Computed values

Within HSE06, Zn_Si (4-fold site) in IrNiSi4 (space group #166) (site fraction 1/16) is found to have a N(E) within ~0.4 eV of E_F of 0.211 states/eV per atom.

Within BEEF-vdW, Zr_V (next to 8 V) in V7Co (space group #229) (site fraction 1/28) is found to have a N(E) within ~0.4 eV of E_F of 1.373 states/eV per atom.

PdPt3Se8 (space group #148) was studied in LDA+SOC, where its N(E) within ~0.4 eV of E_F equals 0.586 states/eV per atom.

Within MVS, a neutral Ag-on-Zr antisite in ZrAg3S4 (space group P-43m) (32-atom cell) (remark: doubtful: the average over energy may be far from the value at the Fermi level itself, and can even change the other way) is found to have a N(E) within ~0.4 eV of E_F of 0.694 states/eV per atom.